Computed values

compound & system & functional & remark & result \\
\hline
Si-N cleavage reaction in silicon nitride wet etching by aqueous HF$_{2}$⁻ (model cluster Si(NH$_{2}$)$_{2}$(OH)-NHSiH$_{3}$) & 2 extra explicit H2O, [etchant] = 1 M, associative pathway & PBE0-D3(BJ)/SMD//B3LYP-D4 & this method missed its lab check & free energy of the pre-reaction complex with respect to the isolated reactants at 25 °C 9.5 kJ mol⁻¹; activation free energy from the separated reactants to the first transition state (Si–F bond formation) at 25 °C 46.8 kJ mol⁻¹; Gibbs free energy at 25 °C of adduct intermediate Int1 referenced to the infinitely separated reactants -25.6 kJ mol⁻¹; Gibbs free energy of TS2 (Si–F bond formation) relative to the separated reactants at 25 °C 46.4 kJ mol⁻¹; relative Gibbs energy of the adduct INT2 (25 °C, separated reactants as zero) 18.3 kJ mol⁻¹; Gibbs free energy of TS3 (H transfer) relative to the separated reactants at 25 °C 33.7 kJ mol⁻¹ \\
Ti–N bond cleavage in TiF$_{3}$-NH$_{2}$ (a cluster model of the oxidized titanium nitride surface) by F⁻ in aqueous solution & with 3 extra explicit water molecules and 1 M etchant, route where the new group first attaches to the metal & PBE0-D3(BJ)/SMD//B3LYP-D4 & this method missed its lab check; includes the metal's uptake of water; the metal may hold too few waters & free energy of the pre-reaction complex with respect to the isolated reactants at 25 °C -91.3 kJ mol⁻¹ \\
the aqueous cleavage of the Si-Ge bond of SiH2(GeH3)-GeH3 (a cluster model of SiGe) by HF2⁻ & no further explicit waters, etchant at 1 mol/L, associative path & PBE0-D3(BJ)/SMD//B3LYP-D4 & this method missed its lab check; with so few waters the separated reactants lie too high, so the etchant seems too reactive & free energy of the pre-reaction complex with respect to the isolated reactants at 25 °C 26.3 kJ mol⁻¹; activation free energy from the separated reactants to the first transition state (Si–F bond formation) at 25 °C 69.9 kJ mol⁻¹; Gibbs free energy at 25 °C of adduct intermediate Int1 referenced to the infinitely separated reactants 57.5 kJ mol⁻¹; G$_{rel}$(TS2) at 25 °C (Si–Ge bond rupture, isolated reactants = 0) 71.3 kJ mol⁻¹; Gibbs energy of the 2nd intermediate with respect to the infinitely separated reactants at 25 °C (bond ruptured, new group attached to the centre) 62.3 kJ mol⁻¹; Gibbs free energy of TS3 (H transfer) relative to the separated reactants at 25 °C 67.0 kJ mol⁻¹ \\
aqueous Ga-O scission with OH⁻ as the etching species (GaCl$_{2}$(H$_{2}$O)-OGa(OH)$_{2}$(H$_{2}$O) cluster for Ga$_{2}$O$_{3}$) & with 3 extra water molecules treated explicitly, 1 mol L⁻¹ etchant, via hydrolysis & ωB97M-V/SMD//B3LYP-D4 & this method missed its lab check; includes the metal's uptake of water; the metal may hold too few waters; forms with a further bridge, which can be much lower, were left out & free energy of the pre-reaction complex with respect to the isolated reactants at 25 °C -65.3 kJ mol⁻¹; Gibbs energy of activation Δ‡G from separated reactants (gallium–oxygen bond cleavage, T = 25 °C) -37.4 kJ mol⁻¹; Gibbs free energy of the product complex relative to the separated reactants at 25 °C -53.8 kJ mol⁻¹ \\
the aqueous cleavage of the Ti-N bond of Ti(OH)3-NHTi(OH)3 (a cluster model of the oxidised surface of a nitride of Ti) by HO2⁻ (keeping its O-O bond) & 3 further explicit waters, etchant at 1 mol/L, a path on which the metal first binds the new group & ωB97M-V/SMD//B3LYP-D4 & this method missed its lab check; includes the metal's uptake of water; the metal may hold too few waters; forms with a further bridge, which can be much lower, were left out & free energy of the pre-reaction complex with respect to the isolated reactants at 25 °C -73.9 kJ mol⁻¹; activation free energy from the separated reactants to the first transition state (Ti–O bond formation) at 25 °C -59.9 kJ mol⁻¹; free energy of intermediate 1 (bond not yet cleaved, new ligand other than water bound to the metal) at 25 °C with respect to the separated reactants -61.7 kJ mol⁻¹; Gibbs free energy of the second intermediate (bond intact, new non-water ligand on the metal) relative to the separated reactants at 25 °C -87.0 kJ mol⁻¹; Gibbs free energy of TS3 (H transfer) relative to the separated reactants at 25 °C -85.8 kJ mol⁻¹; ΔG of INT3 vs. separated reactants (bond intact, new ligand other than H2O on the metal, 25 °C) -107.9 kJ mol⁻¹ \\
Si–O bond-breaking reaction of H$_{3}$PO$_{4}$ with the hafnium silicate cluster SiF$_{3}$-OHf(OH)$_{3}$ in water & 3 extra explicit H2O, [etchant] = 1 M, associative pathway & LC-ωPBE-D3(BJ)/SMD//B3LYP-D4 & this method missed its lab check; includes the metal's uptake of water; the metal may hold too few waters; forms with a further bridge, which can be much lower, were left out & free energy of the pre-reaction complex with respect to the isolated reactants at 25 °C -60.3 kJ mol⁻¹; activation free energy from the separated reactants to the first transition state (Si–O bond formation) at 25 °C -32.1 kJ mol⁻¹; Gibbs free energy at 25 °C of adduct intermediate Int1 referenced to the infinitely separated reactants -63.8 kJ mol⁻¹; Gibbs energy ΔG of transition state 2 (transfer of hydrogen) relative to the infinitely separated reactants at 25 °C -24.9 kJ mol⁻¹; relative Gibbs energy of the adduct INT2 (25 °C, separated reactants as zero) -42.4 kJ mol⁻¹; ΔG(TS3, Si–O cleavage) vs. separated reactants at 25 °C -3.0 kJ mol⁻¹ \\
aqueous-phase scission of the tungsten–oxygen bond in WO$_{2}$(OH)-OWO$_{2}$OH (a molecular model for WO$_{3}$) by H$_{2}$SO$_{4}$ & 3 extra explicit H2O, [preassociated etchant] = 1 M, via initial coordination of the entering group to the metal & ωB97M-V/C-PCM//B3LYP-D4 & this method missed its lab check; includes the metal's uptake of water; the metal may hold too few waters; forms with a further bridge, which can be much lower, were left out & free energy of the pre-reaction complex with respect to the isolated reactants at 25 °C -55.1 kJ mol⁻¹; activation free energy from the separated reactants to the first transition state (W–O bond formation) at 25 °C -65.1 kJ mol⁻¹; free energy of intermediate 1 (bond not yet cleaved, new ligand other than water bound to the metal) at 25 °C with respect to the separated reactants -67.9 kJ mol⁻¹; Gibbs free energy of TS2 (W–O bond formation) relative to the separated reactants at 25 °C -63.2 kJ mol⁻¹; Gibbs free energy of the second intermediate (bond intact, new non-water ligand on the metal) relative to the separated reactants at 25 °C -87.2 kJ mol⁻¹; ΔG(TS3, W–O cleavage) vs. separated reactants at 25 °C -54.8 kJ mol⁻¹ \\
aqueous Si-O scission with HF$_{2}$⁻ as the etching species (SiF$_{3}$-OSi(OH)$_{3}$ cluster for SiO$_{2}$) & etchant 1 mol dm⁻³, 1 additional explicit solvent water, associative mechanism & ωB97M-V/C-PCM//B3LYP-D4 & this method missed its lab check; with so few waters the separated reactants lie too high, so the etchant seems too reactive & free energy of the pre-reaction complex with respect to the isolated reactants at 25 °C 3.0 kJ mol⁻¹; activation free energy from the separated reactants to the first transition state (Si–F bond formation) at 25 °C 5.2 kJ mol⁻¹; Gibbs free energy at 25 °C of adduct intermediate Int1 referenced to the infinitely separated reactants -27.8 kJ mol⁻¹; relative Gibbs energy of TS2 (Si-F formation and H transfer, 25 °C, separated reactants = 0) -0.4 kJ mol⁻¹; relative Gibbs energy of the adduct INT2 (25 °C, separated reactants as zero) 0.8 kJ mol⁻¹; Gibbs free energy of TS3 (H transfer) relative to the separated reactants at 25 °C 17.6 kJ mol⁻¹ \\
Si-O bond-breaking step in wet etching of SiO$_{2}$ (modeled by the Si(OH)$_{2}$F-OSiH$_{3}$ cluster) by liquid water & microsolvated by 2 additional waters, in pure water, associative channel & ωB97M-V/SMD//B3LYP-D4 & this method missed its lab check & free energy of the pre-reaction complex with respect to the isolated reactants at 25 °C 10.1 kJ mol⁻¹; activation free energy from the separated reactants to the first transition state (Si–O bond formation) at 25 °C 38.9 kJ mol⁻¹; Gibbs free energy at 25 °C of adduct intermediate Int1 referenced to the infinitely separated reactants 35.9 kJ mol⁻¹; relative Gibbs energy of the adduct INT2 (25 °C, separated reactants as zero) 62.2 kJ mol⁻¹; ΔG(INT3, adduct) vs. separated reactants at 25 °C 49.9 kJ mol⁻¹; relative Gibbs energy of TS4 (Si-O bond breaking, 25 °C, separated reactants set to zero) 51.1 kJ mol⁻¹ \\
Hf–N bond scission by H$_{3}$PO$_{4}$(aq) in the HfF$_{3}$-NHHf(OH)$_{3}$ cluster model of an oxidized Hf nitride surface & with 3 extra explicit water molecules and 1 M etchant, route where the new group first attaches to the metal & LC-ωPBE-D3(BJ)/SMD//B3LYP-D4 & this method missed its lab check; includes the metal's uptake of water; the metal may hold too few waters; forms with a further bridge, which can be much lower, were left out & free energy of the pre-reaction complex with respect to the isolated reactants at 25 °C -190.7 kJ mol⁻¹; activation free energy from the separated reactants to the first transition state (Hf–O bond formation) at 25 °C -171.6 kJ mol⁻¹; G(intermediate) − G(separated reactants) at 25 °C (bond intact, new non-aqua ligand on the metal) -244.5 kJ mol⁻¹; G$_{rel}$(TS2) at 25 °C (Hf–N bond rupture, isolated reactants = 0) -172.3 kJ mol⁻¹; Gibbs free energy of the product complex relative to the separated reactants at 25 °C -289.5 kJ mol⁻¹ \\
aqueous oxidation of the Si-H bond of Si-H on the dimer of a nine-atom cage cut from Si(100) and capped with H (a cluster model of silicon) by H2O2 with F⁻ & 3 extra explicit H2O, preassociated etchant at 1 mol/L, multistep oxidation & r²SCAN-D4/SMD//B3LYP-D4 & this method missed its lab check & free energy of the pre-reaction complex with respect to the isolated reactants at 25 °C 21.9 kJ mol⁻¹; ΔG(separated reactants → TS1) for Si-O formation with 2 H transfers at 25 °C 73.4 kJ mol⁻¹; Gibbs free energy of the intermediate (adduct) relative to the separated reactants at 25 °C 62.7 kJ mol⁻¹; ΔG(25 °C) for separated reactants → TS2 (Si–H and O–O cleavage with H–O formation and H transfer) 79.6 kJ mol⁻¹; Gibbs free energy of the product complex relative to the separated reactants at 25 °C -383.1 kJ mol⁻¹ \\
aqueous Ge-Si scission with OH⁻ as the etching species (Ge(SiH$_{3}$)(OH)$_{2}$-SiH$_{3}$ cluster for SiGe) & no added explicit waters, c(etchant) = 1 mol dm⁻³, via an associative pathway & r²SCAN-D4/SMD//B3LYP-D4 & this method missed its lab check; with so few waters the separated reactants lie too high, so the etchant seems too reactive & free energy of the pre-reaction complex with respect to the isolated reactants at 25 °C -38.8 kJ mol⁻¹; activation free energy ΔG‡ from the isolated reactants to TS1 at 25 °C (H transfer with formation of the Ge-O bond) -4.7 kJ mol⁻¹; Gibbs free energy at 25 °C of adduct intermediate Int1 referenced to the infinitely separated reactants -27.0 kJ mol⁻¹; G$_{rel}$(TS2) at 25 °C (Ge–Si bond rupture, isolated reactants = 0) 8.9 kJ mol⁻¹; Gibbs energy of the 2nd intermediate with respect to the infinitely separated reactants at 25 °C (bond ruptured, new group attached to the centre) 5.1 kJ mol⁻¹; Gibbs free energy of TS3 (H transfer) relative to the separated reactants at 25 °C 8.3 kJ mol⁻¹ \\